DFT results

At the PBEsol on r²SCAN geometries level, the recoil ejection of H from the surface of Si(111), with one CH3 on each top Si atom (topmost H, bonded to 1 surface C atom, initial velocity along the outward normal, 1.15 nm² supercell, T = 0 K) (remark: the same calculation in r2SCAN missed its lab check on differences between elements' cohesive energies) shows a rigid dissociation energy for loss of neutral H (no atoms relaxed) of 4.82 eV. At the DFT (r2SCAN) level, the recoil ejection of O from the surface of bare α-quartz SiO2(0001), closed by siloxane bridges (kick 25° from the outward normal at a random open azimuth to the O atom, which has 2 O-Si bonds to the surface and is outermost, 1.44 nm² cell at 0 K) (remark: not checked against measurements) shows a rigid dissociation energy for loss of neutral O (no atoms relaxed) of 9.03 eV. At the RPBE on r²SCAN geometries level, the recoil ejection of Mg from the surface of clean MgO(100) surface (T = 0 K, cell area A = 1.41 nm², outward recoil ⊥ surface, Mg bound to 5 substrate O atoms, height −0.04 Å relative to the topmost atom) (remark: not checked against measurements) shows a rigid dissociation energy for loss of neutral Mg (no atoms relaxed) of 9.47 eV. According to r²SCAN+rVV10 on r²SCAN geometries, the recoil ejection of O from the surface of bare amorphous HfO2 (kick along the outward normal to the O atom, which has 2 O-Hf bonds to the surface and is outermost, 1.19 nm² cell at 0 K) (remark: not checked against measurements; a learned potential made the glass) has a rigid dissociation energy for loss of neutral O (no atoms relaxed) of 9.62 eV. At the PBEsol on r²SCAN geometries level, the recoil ejection of O from the surface of rearranged form of bare β-Ga2O3(010) (outermost O atom with 2 O-Ga bonds to the surface, recoil along the outward surface normal, 1.37 nm² cell, 0 K) (remark: not checked against measurements) shows a rigid dissociation energy for loss of neutral O (no atoms relaxed) of 6.65 eV. At the RPBE on r²SCAN geometries level, the recoil ejection of H from the surface of H/Si0.5Ge0.5(100)-(2×1) (1 H per dimer atom) + HF (0.8 nm⁻²) (topmost H, bonded to 1 surface Ge atom, initial velocity along the outward normal, 1.22 nm² supercell, T = 0 K) (remark: not checked against measurements) shows a rigid dissociation energy for loss of neutral H (no atoms relaxed) of 2.95 eV. According to RPBE on r²SCAN geometries, the recoil ejection of S from the surface of monolayer MoS2 (outermost S atom with 3 S-Mo bonds to the surface, recoil along the outward surface normal, 1.40 nm² cell, 0 K) (remark: not checked against measurements) has a rigid dissociation energy for loss of neutral S (no atoms relaxed) of 5.38 eV. At the DFT (r2SCAN) level, the recoil ejection of H from the surface of rearranged form of amorphous Si3N4 with NH2 and NH (kick along the outward normal to the H atom, which has 1 H-N bond to the surface and is outermost, 1.16 nm² cell at 0 K) (remark: not checked against measurements; a learned potential made the glass) shows a rigid dissociation energy for loss of neutral H (no atoms relaxed) of 5.16 eV. At the RPBE on r²SCAN geometries level, the recoil ejection of H from the surface of initially clean W(110) with 28.3 H atoms added per nm² (topmost H, bonded to 1 surface W atom, initial velocity along the outward normal, 0.85 nm² supercell, T = 0 K) (remark: the same calculation in r2SCAN missed its lab check on differences between elements' cohesive energies) shows a rigid dissociation energy for loss of neutral H (no atoms relaxed) of 2.26 eV. At the PBEsol on r²SCAN geometries level, the recoil ejection of Al from the surface of clean AlN(10-10) surface (T = 0 K, cell area A = 0.93 nm², outward recoil ⊥ surface, Al bound to 3 substrate N atoms, height −0.21 Å relative to the topmost atom) (remark: not checked against measurements) shows a rigid dissociation energy for loss of neutral Al (no atoms relaxed) of 11.94 eV. According to PBEsol on r²SCAN geometries, the recoil ejection of Se from the surface of monolayer MoSe2 (outermost Se atom with 3 Se-Mo bonds to the surface, recoil along the outward surface normal, 1.51 nm² cell, 0 K) (remark: not checked against measurements) has a rigid dissociation energy for loss of neutral Se (no atoms relaxed) of 6.24 eV. According to RPBE on r²SCAN geometries, the recoil ejection of F from the surface of initially clean TiN(100) with 2.8 F atoms added per nm² (topmost F, bonded to 1 surface Ti atom, initial velocity along the outward normal, 0.71 nm² supercell, T = 0 K) (remark: not checked against measurements) has a rigid dissociation energy for loss of neutral F (no atoms relaxed) of 5.75 eV.